PBEsol run on CoPd5 in Cmmm finished: D(E) averaged from about 0.2 eV below to about 0.2 eV above E_F = 1.420 states/eV per atom, near-E_F spin polarization = -53.93 %, largest local magnetic moment (spin contribution) = 2.109 Bohr magnetons
HSEsol run on TiRu₅Al₄ in P4/mmm, P = 10 GPa finished: D(E) averaged from about 0.2 eV below to about 0.2 eV above E_F = 0.427 states/eV per atom
optB86b-vdW run on ZrNiSi₃ in Cmmm finished: D(E) averaged from about 0.2 eV below to about 0.2 eV above E_F = 0.211 states/eV per atom
r²SCAN run on Ti₂GaC in R3m, under uniaxial strain of +2% in the [11̄00] direction finished: D(E) averaged from about 0.2 eV below to about 0.2 eV above E_F = 0.295 states/eV per atom, Fermi-surface average of v_F = 4.762 10⁵ m/s, E(ε) − E(0) = 4.968 meV per atom, σ_uniaxial (tensile > 0) = 5.695 GPa
MS1 run on Mg₆AgGa₂ in P6̄2m, fixed Mg₆CuGa₂ cell finished: D(E) averaged from about 0.2 eV below to about 0.2 eV above E_F = 0.357 states/eV per atom
r²SCAN-L run on W₂B₃ in Imm2, (100)-plane biaxial strain: -0.5% finished: D(E) averaged from about 0.2 eV below to about 0.2 eV above E_F = 0.259 states/eV per atom
PBEsol run on VBSbO in P4/nmm, fixed VBAsO cell finished: D(E) averaged from about 0.2 eV below to about 0.2 eV above E_F = 0.579 states/eV per atom, near-E_F spin polarization = 40.72 %, largest local magnetic moment (spin contribution) = 1.996 Bohr magnetons
vdW-DF-cx run on MnNi₆Cu in P4/mmm finished: D(E) averaged from about 0.2 eV below to about 0.2 eV above E_F = 1.262 states/eV per atom, near-E_F spin polarization = -27.66 %, largest local magnetic moment (spin contribution) = 3.106 Bohr magnetons